When RbMgCrI6 (P312) is calculated with PBEsol+U+SOC, the largest single-site spin moment (m_max) is 3.484 μB and the maximum on-site orbital magnetic moment (absolute value) is 0.072 μB.

When MoMn3Pd12 (P4/mmm) (under 6 GPa) is calculated with GGA-PBEsol, the volume per atom is 14.0 Å³/atom.

We ran PET-OMat-S (machine-learned potential) on Mg4ZrTaFe2Rh8 (I4/mmm) and found that its volume per atom is 15.1 Å³/atom.

When MoPt2Se5Te (Cm) is calculated with PBE0, the calculated direct band gap is 1.026 eV.